Simulation summary

Q: What does PET-OMat-S (machine-learned potential) give for tetragonal strontium platinum tin germanide (SrPtSn2Ge) (space group I4mm)?
A: The elastic tensor component C44 is 22.15 GPa, the Poisson's ratio (Voigt–Reuss–Hill average) is 0.350, the longitudinal wave velocity of the polycrystalline aggregate is 3.267 km/s, the isotropic aggregate VS is 1.568 km/s and the elastic-constant Debye temperature TD is 179.5 K.

Task: estimate the AM05 result for cubic Ta-Ir-Cu compound TaIrCu4 (space group F-43m).
Answer: V/N 12.3 Å³ per atom

Task: estimate the HISS result for monoclinic silver gold gallium antimonide (Ag2Au6GaSb) (space group C2).
Answer: theoretical VBM–CBM gap 0.00 eV

Task: estimate the r2SCAN result for rhombohedral NaLiGeTeO6 (space group R3) (+2% equibiaxial strain in (0001), other strain components zero).
Answer: strain-induced change in total energy 9.465 meV/atom and average in-plane normal stress (+ tensile, − compressive) 6.891 GPa

Q: What does r2SCAN+rVV10 give for orthorhombic lead cadmium selenide (Pb3CdSe4) (space group Amm2) (at 3 GPa)?
A: The 50th-percentile optical transition energy is 3.054 eV.

Q: What does HSE06+D3 give for monoclinic hafnium tin sulfide (HfSnS4) (space group C2/m) (+3% equibiaxial strain in (100), other strain components zero)?
A: The theoretical minimum direct band gap is 1.369 eV, the strain-induced change in total energy is 19.09 meV/atom and the average in-plane normal stress (+ tensile, − compressive) is 4.211 GPa.

Q: What does PBE0 give for monoclinic Rb2SrCaAsP (space group Pm) (uniaxial strain ε = -1.5% along [100])?
A: The theoretical minimum direct band gap is 2.673 eV.

Task: estimate the HSE06+D3 result for C14H4S12 (space group P-1) (+2% uniaxial strain along [010]).
Answer: longest center-to-vertex distance in the C coordination polyhedron 1.348 Å and mean transverse normal strain -0.379 %

Q: What does MACE-MPA-0 (machine-learned potential) give for orthorhombic manganese aluminum silicide (MnAlSi) (space group Pnma)?
A: The V/N is 11.9 Å³ per atom.

Q: What does HSE06 give for orthorhombic titanium tungsten oxide (Ti3WO8) (space group Immm)?
A: The ΔHf is -2.82 eV atom⁻¹.

Q: What does PBEsol give for CoNi3SiGe (space group P3m1) (at 3 GPa)?
A: The N(E) within ~0.2 eV of EF is 0.566 states/eV per atom.

Task: estimate the PBEsol result for tetragonal CdMg4S2Se3 (space group I-4m2).
Answer: G_VRH 16.05 GPa, VRH Young's modulus 43.71 GPa, elastic tensor component C11 80.25 GPa, elastic tensor component C12 33.08 GPa and elastic tensor component C13 46.84 GPa

Q: What does PBEsol give for rhombohedral titanium cobalt nickel silicide (Ti2CoNiSi2) (space group R3m) (under biaxial strain of +3% in the (0001) plane) (remark: doubtful: the average over energy may be far from the value at the Fermi level itself, and can even change the other way)?
A: The N(E) within ~0.2 eV of EF is 0.827 states/eV per atom.

Q: What does HSE06 give for tetragonal Ba3ZnP2O (space group P4/mmm) (at 4.5 GPa)?
A: The CBM effective mass is 0.41 m₀.

Q: What does AM05 give for γ-Au9In4 (under biaxial strain of +3% in the (001) plane)?
A: The N(E) within ~0.4 eV of EF is 0.273 states/eV per atom.

Q: What does CHGNet 0.3.0 (machine-learned potential) give for cubic barium iridium nickel oxide (Ba2IrNiO6) (space group Fm-3m) (remark: without LO-TO splitting)?
A: The maximum zone-center phonon frequency (no LO-TO splitting) is 615 cm-1.